Calculated properties

| formula | space group | case | method | remark | calculated band gap [eV] | measured |
|---|---|---|---|---|---|---|
| Sc3Ir2Zn | P4/mmm | on the lattice of Sc3Co2Zn | r2SCAN-L | - | 0.00 | - |
| B1 In1 N2 | P-6m2 | - | DFT-HSE06 | - | 0.00 | - |
| K1 Rb1 Te1 Zn1 | F-43m | - | DFT-HSE06 | - | 2.28 | - |
| C4 Mn1 N6 | P42/mnm | - | DFT (LDA) | not the ground state | 0.76 | - |
| Sn4SiGe3 | R3m | - | DFT-HSE06 | - | 0.00 | - |
| Cr2 Os1 | Fd-3m | - | AM05 | - | 0.00 | - |
| Al4 Co5 Rh1 Ti1 W1 | Pmmm | - | DFT-PBEsol | - | 0.00 | - |
| Cu3 V1 | P63/mmc | on the lattice of VPd3 | DFT-HSE06 | - | 0.00 | - |
| Cs2 I6 In1 Lu1 | P4/mmm | - | DFT-HSE06 | - | 0.00 | - |
| Ni3 Zn1 | I4/mmm | on the lattice of NbNi3 | DFT-PBEsol | - | 0.00 | - |
| Hf2PbC | P63/mmc | - | DFT-r2SCAN | - | 0.00 | - |
| As2 B2 In3 Sb3 | Cm | - | DFT-HSE06 | - | 0.00 | - |
| As5 Ga6 N2 Sb1 | Cm | - | DFT-HSE06 | - | 0.51 | - |
| Pd4Ge | P4/nbm | on the lattice of Au4Ge | DFT-HSE06 | - | 0.00 | - |
| gray As | - | at 1 GPa | HSE12s | - | 0.00 | As (grey amorphous) at ambient pressure: band gap 1.2 eV (300 K) |
| Li4 Nb4 O7 S1 | Cm | +1.5% biaxial strain in the (001) plane | DFT-HSE06 | - | 2.09 | - |
| Co3 Fe1 Mn1 Ni3 | P4mm | - | DFT-PBEsol | - | 0.00 | - |
| ordered Cs2.5K0.5Bi | P-6m2 | - | BEEF-vdW | - | 0.00 | - |
| Pd3 Se4 | C2/m | -1.5% uniaxial strain along [100], other dimensions held | WC | - | 0.00 | - |
| Ag2 O2 Pd1 | Immm | -1% biaxial strain in the (010) plane | r2SCAN+rVV10 | - | 0.27 | - |
| C2 Mo1 Zr2 | P4/mbm | - | PBEsol+DMFT | - | 0.00 | - |
| Cu1 Pd2 Sc3 | P-3m1 | on the lattice of Sc3Au2Cu | r2SCAN+rVV10 | - | 0.00 | - |
| ordered Ta0.5Nb0.5As | Imm2 | +2.4% biaxial strain in the (001) plane | DFT-HSE06 | - | 0.00 | - |
| Hf4Fe3Rh | P4/mmm | - | DFT-r2SCAN | - | 0.00 | - |
| CaRhIn2 | Cmcm | - | optPBE-vdW | - | 0.00 | - |
| Cd1 Pb2 S2 Se1 | Imm2 | - | evGW0@r2SCAN | - | 1.13 | - |
| BaIrSiO6 | P312 | +6.75% shear strain between [0001] and [11-20] | DFT (LDA) | - | 0.00 | - |
| LaNiO6Cl | P312 | - | HISS | not the ground state | 4.75 | - |
| ordered K2Na0.25Li0.75Sb | Imm2 | - | DFT-HSE06 | - | 1.07 | - |
| Al4 Co1 Ir2 Ni1 | P4mm | - | DFT-HSE06 | - | 0.00 | - |
| B2 Ca1 O4 | I4/m | - | r2SCAN0 | - | 8.41 | - |
| ScRhH6 | R-3m | - | DFT-r2SCAN | - | 0.28 | - |